{"formula": "hydroxylated monoclinic HfO2(-111), with 2.3 terminal OH and 2.3 bridging OH per nm²", "case": "reaction Hf(NMe2)4 → Hf(NMe2)3* + NMe2* (Hf(NMe2)4 = tetrakis(dimethylamido)hafnium) at a full inhibitor layer of (dimethylamino)trimethylsilane (bound by SiMe3(NMe2) + H* → SiC3H9* + C2H7N; 3.1 per nm²), less one molecule per cell,, 1.31 nm² cell", "xc": "ωB97M-V//r2SCAN+rVV10", "remark": "not checked against measurements; other bonds change too; the reference layer relaxed to a lower form", "reaction energy to the adsorbed products, relative to the separated reactants [eV]": -0.76}
{"formula": "clean (110) surface of tungsten", "case": "reaction [C7H5O2]* + HfCl4 → Cl* + [C7H5O2]HfCl3* at a full inhibitor layer of benzoic acid (bound by PhCOOH → C7H5O2* + ½ H2; 2.0 per nm²), 1.48 nm² cell, gas at 10 Pa", "xc": "transition-state theory on optB88-vdW//r2SCAN+rVV10", "remark": "not checked against measurements; a higher saddle may lie on the way; from a constrained structure, not a true saddle; the constraint may raise the top; with estimated vibrations", "log10 of the first-order rate constant for reaction of the adsorbed species, in s⁻¹, at 250 °C": 7.3}
{"formula": "methylated amorphous SiO2 (a model of SiOCH), with 2.8 Si-CH3 and 1.4 OH per nm², carrying the product of O-H* + Mo(cht)(CO)3 → O-Mo(CO)3(cht·H)*", "case": "reaction Mo(CO)3(cht·H)* + H2 → MoH(CO)3(cht·H)* + H* (with that H on an atom that held the fragment), 1.45 nm² cell", "xc": "r2SCAN+rVV10", "remark": "one patch of a glass that a learned potential made; the precursor's own reaction is doubtful; the slab may have a lower form", "dTS(H–O) of the bond formed in the reaction [angstrom]": 1.32, "dTS(Mo–H) of the bond formed in the reaction [angstrom]": 1.90, "H-H separation in the transition state, bond broken in the reaction [angstrom]": 0.98, "lower limit of the transition-state imaginary frequency [cm⁻¹]": 927}
{"formula": "clean (101̄0) surface of ruthenium", "case": "reaction Ru(EtCp)2 → C14H17Ru* + H* (by C-H scission; Ru(EtCp)2 = bis(ethylcyclopentadienyl)ruthenium), 0.92 nm² cell", "xc": "RPBE//r2SCAN+rVV10", "remark": "r2SCAN+rVV10 missed its lab check on barriers; crowded by its periodic images; its electronic state is in doubt; r2SCAN+rVV10's magnetism here may be an artefact; the adsorbed molecule has a nearly broken bond", "activation barrier from the adsorbed state [eV]": 0.25}
{"formula": "a-MoO₃ with 4.1 OH/nm² (Mo native oxide model)", "case": "(1-ethyl-1,4-cyclohexadiene)(ethylbenzene)ruthenium adsorbed, 1.46 nm² cell", "xc": "transition-state theory on optB88-vdW//r2SCAN+rVV10", "remark": "not checked against measurements; one patch of a glass that a learned potential made", "Arrhenius activation energy for molecular desorption (250 °C) [eV]": 2.18, "150 °C rate constant for desorption as the intact molecule, as log10(k/s⁻¹)": -7.1, "250 °C rate constant for desorption as the intact molecule, as log10(k/s⁻¹)": -2.1, "350 °C rate constant for desorption as the intact molecule, as log10(k/s⁻¹)": 1.3, "450 °C rate constant for desorption as the intact molecule, as log10(k/s⁻¹)": 3.7}
{"formula": "native oxide of Co metal (wurtzite CoO(0001) model, 5.7 bridging OH groups per nm²)", "case": "reaction Ru(cymene)(chd) → Ru(cymene)* + chd (Ru(cymene)(chd) = (1,3-cyclohexadiene)(p-cymene)ruthenium), 1.40 nm² cell", "xc": "rev-vdW-DF2//r2SCAN+rVV10", "remark": "not checked against measurements; its electronic state is in doubt; this method nearly closes the oxide's gap", "overall reaction energy, separated reactants to separated products [eV]": 0.36, "energy cost of desorbing the volatile by-product [eV]": 0.55}
{"formula": "θ-TaN(0001) terminated by a full layer of NH at the next N sites", "case": "reaction N-H* + Hf(NMe2)4 → N-Hf(NMe2)3* + HNMe2 (Hf(NMe2)4 = tetrakis(dimethylamido)hafnium), 0.89 nm² cell", "xc": "optB88-vdW//r2SCAN+rVV10", "remark": "r2SCAN+rVV10 missed its lab check on barriers; a structure isn't fully relaxed; crowded by its periodic images; its electronic state is in doubt", "activation barrier from the adsorbed state [eV]": 1.00}
{"formula": "pristine TiN(100)", "case": "reaction Mo(cht)(CO)3 → C10H7MoO3* + H* (by C-H scission, on the surface's metal atoms; Mo(cht)(CO)3 = tricarbonyl(cycloheptatriene)molybdenum) at a full inhibitor layer of ethanol (bound by EtOH → C2H5O* + ½ H2; 6.7 per nm²), less one molecule per cell,, 1.78 nm² cell", "xc": "optB88-vdW//r2SCAN+rVV10", "remark": "not checked against measurements", "transition-state energy referenced to the reactants at infinite separation [eV]": 1.70, "activation barrier from the adsorbed state [eV]": 2.52, "inhibitor-induced shift in transition-state energy (inhibited minus uninhibited surface, each at its best site) [eV]": 2.15}
{"formula": "clean (111) surface of copper", "case": "reaction Si(NCO)4 → Si(NCO)3* + NCO* at a full inhibitor layer of butanethiol (bound by BuSH → C4H9S* + ½ H2; 6.1 per nm²), less one molecule per cell,, 1.48 nm² cell, gas at 10 Pa", "xc": "transition-state theory on r2SCAN+rVV10", "remark": "not checked against measurements; a higher saddle may lie on the way; from a constrained structure, not a true saddle; with estimated vibrations", "log10(ν / s⁻¹) of the reaction out of the adsorbed state at 250 °C": 11.8, "log10 of the first-order rate constant for reaction of the adsorbed species, in s⁻¹, at 250 °C": -13.0}
{"formula": "hydroxylated hexagonal La₂O₃(0001) (10.0 OH/nm²)", "case": "reaction Hf(NMe2)4 → Hf(NMe2)3* + NMe2* (Hf(NMe2)4 = tetrakis(dimethylamido)hafnium), 1.20 nm² cell", "xc": "HSE06-D3(BJ)//r2SCAN+rVV10", "remark": "r2SCAN+rVV10 missed its lab check on barriers; a lower path may exist; includes a rearrangement of the surface; the slab has a lower form; the surface has many forms, and lower ones may exist", "activation barrier from the adsorbed state [eV]": 1.22}
{"formula": "clean (111) surface of platinum", "case": "H2O adsorbed on a full inhibitor layer of acetylacetone (enol) (bound by Hacac → C5H7O2* + ½ H2; 2.4 per nm²), 1.67 nm² cell, gas at 10 Pa", "xc": "transition-state theory on optB88-vdW//r2SCAN+rVV10", "remark": "r2SCAN+rVV10 missed its lab check on layers' densities and losses", "log10(θ) at adsorption-desorption equilibrium for the intact molecule, 250 °C, reactions ignored": -7.9}
{"formula": "amorphous WO3 with 4.1 OH per nm² (a model of tungsten's native oxide), carrying the product of Ru(PhEt)(Et-chd) → Ru(PhEt)* + Et-chd", "case": "reaction Ru(PhEt)* + H2 → Ru(H2)* + PhEt, 1.46 nm² cell, gas at 10 Pa", "xc": "transition-state theory on HSE06-D3(BJ)//r2SCAN+rVV10", "remark": "not checked against measurements; a lower path may exist; a spin crossing wasn't calculated; its electronic state is in doubt; one patch of a glass that a learned potential made; the adsorbed product is no minimum; the precursor's own reaction is doubtful; the products lie above the transition state; the saddle covers only an earlier part of the step", "log10 of the net rate per site in s⁻¹ at 150 °C, ignoring competing reactions": -18.3, "log10 of the net rate per site in s⁻¹ at 250 °C, ignoring competing reactions": -13.3, "log10 of the net rate per site in s⁻¹ at 350 °C, ignoring competing reactions": -9.8, "log10 of the net rate per site in s⁻¹ at 450 °C, ignoring competing reactions": -7.4}